bare AlN(10-10), C atom (in C5H2F5O2; bonded to H and 2 C, and to N of the surface) of reacted hexafluoroacetylacetone (enol) (split into C5H2F5O2 (on Al and N) and F (on Al)), coverage 1.08 per nm²; r2SCAN on r2SCAN+rVV10 geometries (remark: other products may be lower); Bader atomic charge q(C) in the electronic ground state 0.34 e; QTAIM charge of C in the presence of the core hole, including the hole's charge -0.69 e; increase in the adsorbate's Bader electron population with the core hole (an overestimate of the charge transfer) 0.68
clean, distorted cubic TaN(100) surface, C atom (bonded to O and W, and to 2 Ta of the surface; one of 2 alike) of intact adsorbed W(CO)6, adsorbate coverage of 0.65 per nm²; r2SCAN on r2SCAN+rVV10 geometries (remark: the thin slab distorts; the surface is metastable, as it has a lower form; a lower magnetic state wasn't used); Bader atomic charge q(C) in the electronic ground state 0.15 e; QTAIM charge of C in the presence of the core hole, including the hole's charge -0.50 e; increase in the adsorbate's Bader electron population with the core hole (an overestimate of the charge transfer) 1.09
MoSi2 (molybdenum disilicide) in I4/mmm, cleavage fracture along a (001) sheet of C_i defects, C11b structure, 2.44 C per nm² or 1 per 4 primitive cells of the plane, neutral cell, cut between atomic planes 1.33 Å apart, with Si outermost on both sides, with C in the crystal before cleaving; r²SCAN; C Bader charge -2.50 e; minimum C-Si distance 1.832 Å; elongation along the sheet normal 0.18 Å
bare diamond(100), with symmetric dimers (2×1), C atom (in CH3; bonded to 3 H, and to C of the surface) of reacted AlMe2Cl (split into CH2AlCl (on C), CH3 (on C) and H (on C)), adsorbate coverage of 0.99 per nm²; r2SCAN on r2SCAN+rVV10 geometries (remark: other products may be lower); Bader atomic charge q(C) in the electronic ground state -0.05 e; QTAIM charge of C in the presence of the core hole, including the hole's charge -1.15 e; increase in the adsorbate's Bader electron population with the core hole (an overestimate of the charge transfer) 0.63
bare Cu(111) surface, C atom (bonded to 3 H and C; one of 3 alike) of intact adsorbed tBuNH2, adsorbate coverage of 1.14 per nm²; r2SCAN on r2SCAN+rVV10 geometries (remark: the hole is probably overscreened in this small cell); QTAIM charge of C in the presence of the core hole, including the hole's charge -1.11 e; increase in the adsorbate's Bader electron population with the core hole (an overestimate of the charge transfer) 0.35
4H-silicon carbide, V_{Si}-F_{i} associate, 4H polytype, charge -3, on the Si site with 4 C at 1.88 to 1.89 Å, atom: C with 3 Si at 1.76 to 1.77 Å, 2.5 Å from the defect; r²SCAN; ground-state q_Bader(C) -2.62 e; change in C Bader charge relative to the perfect crystal 0.11 e
bare Rh(111) surface, C atom (bonded to 3 H and C; one of 3 alike) of intact adsorbed dicobalt hexacarbonyl tert-butylacetylene, adsorbate coverage of 1.01 per nm²; r2SCAN on r2SCAN+rVV10 geometries (remark: partly dissociated, with a bond stretched by over 18%; at best metastable, as a reacted form is lower); Bader atomic charge q(C) in the electronic ground state -0.04 e; initial-state ΔBE(C 1s) range across like atoms (max − min) 0.55 eV
fluorinated monoclinic HfO2(001) with 7.6 × 10¹⁴ bridging F atoms/cm², C atom (bonded to O and 2 C; one of 2 alike) of intact adsorbed acetylacetone (enol), adsorbate coverage of 0.95 per nm²; r2SCAN on r2SCAN+rVV10 geometries (remark: one of several forms of this termination; the surface is metastable, as it has a lower form); Bader atomic charge q(C) in the electronic ground state 0.57 e; initial-state ΔBE(C 1s) range across like atoms (max − min) 0.09 eV
bare Al(111), C atom (bonded to 3 H and N; one of 4 alike) of intact adsorbed SiMe2(NMe2)2, coverage 0.91 per nm²; r2SCAN on r2SCAN+rVV10 geometries (remark: the hole is probably overscreened in this small cell); QTAIM charge of C in the presence of the core hole, including the hole's charge -0.83 e; increase in the adsorbate's Bader electron population with the core hole (an overestimate of the charge transfer) 0.39
hydroxylated monoclinic ZrO2(-111), with 4.5 bridging OH per nm², C atom (bonded to 2 H, C and I) of intact adsorbed EtI, coverage 0.75 per nm²; r2SCAN on r2SCAN+rVV10 geometries; Bader atomic charge q(C) in the electronic ground state -0.15 e; QTAIM charge of C in the presence of the core hole, including the hole's charge -1.08 e; increase in the adsorbate's Bader electron population with the core hole (an overestimate of the charge transfer) 0.17
bare Si(111), with adatoms and rest atoms (2×2), C atom (bonded to 2 C and O) of intact adsorbed acetylacetone (enol), coverage 0.65 per nm²; r2SCAN on r2SCAN+rVV10 geometries (remark: the real surface's full reconstruction is left out; at best metastable, as a reacted form is lower); Bader atomic charge q(C) in the electronic ground state 0.36 e
amorphous InGaZnO4 with 6.9 OH groups/nm², C atom (bonded to N and 3 C; C-N 1.47 Å, C-C 1.53 Å) of intact adsorbed SiH2(NHtBu)2, adsorbate coverage of 0.43 per nm²; r2SCAN on r2SCAN+rVV10 geometries (remark: one small patch, and a learned potential made the glass; the surface is metastable, as it has a lower form; a bond of the surface opens); Bader atomic charge q(C) in the electronic ground state 0.45 e; QTAIM charge of C in the presence of the core hole, including the hole's charge -0.69 e; increase in the adsorbate's Bader electron population with the core hole (an overestimate of the charge transfer) 0.11